| formula | case | method | remark | longest fluorine-phosphorus bond length in the adsorbate [Å] |
|---|---|---|---|---|
| PF3 adsorbed on Ru/Si-terminated CsCl-type RuSi(110) precovered with 14.4 Si per nm² | 0.97 nm² cell | rev-vdW-DF2 | an adsorbed state may be short-lived | 1.60 |